Computed values

an isolated Pd adatom at the B-type step (triangular microfacet) on Ag(111) was studied in RPBE (remark: the same calculation in r2SCAN+rVV10 missed its lab check on barriers), where its hopping barrier on the upper terrace equals 0.041 eV, its hopping barrier along the step's foot equals 0.336 eV, its barrier for descending the step by a hop, from its upper edge equals 0.559 eV, its Ehrlich-Schwoebel barrier by a hop (descent saddle less terrace saddle) equals 0.480 eV, its barrier for descending the step by exchange, from its upper edge equals 0.060 eV and its Ehrlich-Schwoebel barrier by exchange (descent saddle less terrace saddle) equals -0.018 eV.
a single Co adatom at a close-packed step of Nb(110) was studied in r²SCAN+rVV10 (remark: this method missed its lab check on barriers; functionals disagree on its spin; the slab's magnetism may be an artefact), where its hopping barrier on the upper terrace equals 0.328 eV, its hopping barrier along the step's foot equals 0.366 eV, its barrier for descending the step by a hop, from its upper edge equals 1.026 eV, its Ehrlich-Schwoebel barrier by a hop (descent saddle less terrace saddle) equals 0.800 eV, its barrier for descending the step by exchange, from its upper edge equals 0.396 eV and its Ehrlich-Schwoebel barrier by exchange (descent saddle less terrace saddle) equals 0.170 eV.